First-principles data

Calculations on Fe2WMn3B4 (No. 38) with SevenNet-l3i5 (machine-learned potential) yield a bulk modulus K of 255 GPa.

Calculations on a neutral Ga antisite on the Rh site (site 3 of 3) in GaRh5Y6 (No. 12) (24-atom cell, μ_i = μ_i(pure element)) with r2SCAN yield a defect formation enthalpy ΔH_f of 0.5 eV.

With MACE-MPA-0 (machine-learned potential), we obtain for Hf3C2O (No. 12) a Voigt–Reuss–Hill shear modulus of 146.6 GPa, a Hill-averaged Young's modulus of 364.3 GPa, a ν_H of 0.243, a polycrystalline longitudinal elastic wave velocity v_l of 5.766 km/s, a transverse elastic wave velocity in the polycrystal of 3.360 km/s and a Debye temperature derived from elastic moduli of 481.1 K.

With PBEsol, we obtain for Zn2KCsAs2 (No. 164) a calculated band gap of 0.4 eV.

Calculations on VNb3O10 (No. 6) with rev-vdW-DF2 yield an enthalpy of mixing ΔH_mix from the P21/m end members V2O5 and Nb2O5 of 26.37 meV/atom.

With LDA, we obtain for KRb2As (No. 194) an electronic DOS in a window of about ±0.2 eV centered on the Fermi energy of 0.636 states/eV per atom.

Calculations on In3Pd2 (No. 127) with HSE06 yield a calculated band gap of 0.0 eV.

With PET-OMat-S (machine-learned potential), we obtain for a neutral Sn vacancy (site 2 of 3) in Sn3Ge11Si2 (No. 156) (48-atom cell, μ_i = μ_i(pure element)) a defect formation enthalpy ΔH_f of 1.8 eV.